When BH3* → BH2* + H* on W(110) is calculated with harmonic transition-state theory on optB88-vdW//rev-vdW-DF2 (remark: the same calculation in rev-vdW-DF2 missed its lab check on barriers), the decadic logarithm of the forward rate coefficient in s⁻¹ at 200 °C is 9.8, the decadic logarithm of the forward rate coefficient in s⁻¹ at 300 °C is 10.5, the decadic logarithm of the forward rate coefficient in s⁻¹ at 400 °C is 11.0, the log10(k_rev/s⁻¹) at 300 °C, per site at unit coverages is 7.7 and the log10 of the reactive sticking coefficient at 300 °C is 0.0.
When the reaction MeSO3H → O3SMe* + H* (by O-H scission, opening one of the surface's Si-O bonds; MeSO3H = methanesulfonic acid) on methyl-functionalized amorphous SiO2 (model of SiOCH) with 2.8 Si-CH3/nm² and 1.4 OH/nm² (1.45 nm² supercell, gas pressure 10 Pa) is calculated with transition-state theory on rev-vdW-DF2//r2SCAN+rVV10 (remark: this method missed its lab check on sticking probabilities; one patch of a glass that a learned potential made; the slab may have a lower form; with estimated vibrations), the decadic logarithm of the rate coefficient in s⁻¹ for reaction out of the adsorbed state at 250 °C is -2.1.
When the gas-phase dissociative electron attachment e⁻ + AsH2(vinyl) → AsH2 + C2H3⁻ is calculated with B2GP-PLYP-D3(BJ)//ωB97X-D3(BJ) (remark: not checked against measurements), the thermochemical reaction threshold ΔE(0 K) is 2.42 eV.
We ran rev-vdW-DF2 on substrate-free 1L 2H-WSe2 with one O adatom (remark: the same atoms are lower as another defect; not checked against measurements) and found that its binding energy of the free neutral atom to the sheet (positive if bound) is 2.72 eV.
When the etch step ClF3(g) → ClF (on 1 N) + 2 F (each on 1 Al) (ClF3 breaking its Cl-F bond) on clean AlN(10-10) surface (0.93 nm² surface cell) is calculated with HSE06-D3(BJ)//r2SCAN+rVV10 (remark: not checked against measurements), the reaction energy ΔEr (product relative to isolated reactants) is -6.54 eV.
We ran r2SCAN+rVV10 on the reaction Zr(HCOO)3* + HCOOH(g) → Zr(HCOO)4* + H* (on O) at a top Zr atom (originally bonded to 6 O) on m-ZrO2(-111), clean surface (1.33 nm² surface cell) (remark: not checked against measurements; a state may be metastable) and found that its ligand-uptake reaction energy is -1.11 eV.
We ran HSE06 on the Si interstitial (Si_i) in fluorite calcium fluoride (remark: this charge state isn't settled) and found that its closest silicon–fluorine distance, charge state +4 is 1.66 Å, its closest silicon–fluorine distance, charge state +2 is 1.81 Å, its closest silicon–fluorine distance, charge state 0 is 2.07 Å, its closest silicon–fluorine distance, charge state -1 is 1.84 Å, its closest silicon–fluorine distance, charge state -2 is 1.96 Å and its closest silicon–calcium distance, charge state -3 is 2.61 Å.
We ran r²SCAN on an O atom (neighbours Ga at 1.80 Å (which has 3 O), Ga at 1.91 Å (5 O), Zn at 1.95 Å (5 O); 2.93 Å from the defect) at an O vacancy holding one H (charge 0; as H on metal; the missing O was bonded to 3 Ga; nearest metals Ga at 1.9 Å, Ga at 1.9 Å, Ga at 2.0 Å, Ga at 3.6 Å and Zn at 3.7 Å) in amorphous Ga-Zn-O with Ga:Zn = 5:1 (remark: not checked against measurements; a learned potential made the glass; this form is never the stable one in HSE06) and found that its ¹⁷O isotropic hfcc is -47.9 MHz, its ¹⁷O hyperfine coupling Axx (smallest-magnitude principal value) is -37.2 MHz, its intermediate-magnitude principal value of the ¹⁷O hyperfine tensor is -37.6 MHz and its largest-magnitude principal component of the oxygen-17 hyperfine interaction is -69.0 MHz.
When tetragonal-phase (P4mm) BaTiO3(001) with IrO2-terminated SrIrO3(001) top and bottom contacts shorted together (17 cation planes thick, ending in BaO, cubic perovskite SrIrO3 strained to fit the film, abrupt single-domain model, planes counted from the interface that the polarization points away from) is calculated with r2SCAN+rVV10 (remark: not checked against measurements), the local cation–anion polar displacement normal to the interface at cation plane 13 is 0.06 Å, the local cation–anion polar displacement normal to the interface at cation plane 14 is 0.07 Å, the local cation–anion polar displacement normal to the interface at cation plane 15 is 0.06 Å, the local cation–anion polar displacement normal to the interface at cation plane 16 is 0.05 Å and the local cation–anion polar displacement normal to the interface at cation plane 17 is 0.14 Å.
When MoO2Cl2 adsorbed on a full inhibitor layer of butylphosphonic acid (bound by BuPO3H2 + OH* → PC4H10O3* + H2O; 4.7 per nm²) on amorphous Ta2O5 with 4.7 OH per nm² (1.27 nm² cell, gas at 10 Pa) is calculated with transition-state theory on r2SCAN+rVV10 (remark: not checked against measurements; one patch of a glass that a learned potential made; the slab has a lower form; with estimated vibrations), the log10(equilibrium coverage) of the molecularly adsorbed species at 400 °C, as a fraction of sites and with reactions neglected is -9.7.
We ran r²SCAN on the H interstitial adjacent to S-site C (H_i–C_S) in tungstenite (tungsten disulfide) [P6_3/mmc] (2H polytype, at the measured lattice, charge -1, C3v symmetry, local vibrational mode: the highest of 4, mainly a stretch of C-H) and found that its wave number within the harmonic approximation is 3103 1/cm, its harmonic vibrational frequency of the deuterated defect (H → D) is 2284 1/cm and its harmonic wavenumber ν̃ with the defect's carbon-12 atom replaced by carbon-13 is 3093 1/cm.
We ran PBEsol on interstitial N in rock-salt TiC [Fm-3m] (in the lowest form on its migration path) (remark: a rival form or path lies close; not checked against measurements) and found that its lowest principal elastic dipole moment (positive sign: defect expands the lattice) is 4.1 eV, its intermediate eigenvalue of the elastic dipole tensor (positive for lattice expansion) is 4.1 eV and its elastic dipole tensor, max. principal value (> 0 for expansion) is 23.9 eV.